DFT results

[a mean-field microkinetic model on rev-vdW-DF2 (worse than guessing on published processes)] thermal ALD of Rh on Rh(211) from Rh(acac)3, then HCOOH, doses: 10 Pa for 2 s then 100 Pa for 10 s, with 5 s purges, acac: acetylacetonate (remark: this model missed its lab check; every site acts as a step edge in the model; the model has no sink for the precursor's carbon, so any that stays limits growth; the precursor may go on decomposing, so the real window may end far lower; the film may be impure): minimum temperature of the ALD window, scanned from 50 to 400 °C = 325 °C
[a mean-field microkinetic model on rev-vdW-DF2 (worse than guessing on published processes)] thermal atomic layer deposition of ruthenium on Ru(0001) from CpRu(CO)2CH3 followed by O2 and then H2, doses: 10 Pa for 2 s then 100 Pa for 10 s then 100 Pa for 10 s, with 5 s purges (remark: this model missed its lab check; the model has no sink for the precursor's carbon, so any that stays limits growth; rests on which adsorbates are assumed to crowd each other; the precursor may go on decomposing, so the real window may end far lower; the film may be impure): minimum temperature of the ALD window, scanned from 50 to 400 °C = 225 °C
[a mean-field microkinetic model on rev-vdW-DF2 (worse than guessing on published processes)] Ir growth on Ir(111) by thermal ALD with alternating Ir(EtCp)(chd) and H2O pulses, doses: 10 Pa for 2 s then 100 Pa for 10 s, with 5 s purges, chd: 1,3-cyclohexadiene (remark: this model missed its lab check; the model has no sink for the precursor's carbon, so any that stays limits growth; rests on which adsorbates are assumed to crowd each other; the precursor may go on decomposing, so the real window may end far lower; the film may be impure): minimum temperature of the ALD window, scanned from 50 to 400 °C = 350 °C